1. the reaction CCHCHCCHC* → CCHCHC* + CHC* on Rh(111) precovered with 4.0 CO per nm², 1.01 nm² cell: r²SCAN+rVV10//rev-vdW-DF2 (remark: not checked against measurements; the slab's lower magnetic state isn't used) reaction energy with each species adsorbed separately 0.23 eV
2. unpassivated NiO(100) surface, etch step COF2(g) → COF (on 1 Ni and 1 O) + F (on 2 Ni), with the surface's Ni-O parted (COF2 breaking its C-F bond), 1.38 nm² cell: ωB97M-V//r²SCAN+rVV10 (remark: not checked against measurements; no Hubbard U) reaction energy ΔE_r from the isolated reactants to the product -0.32 eV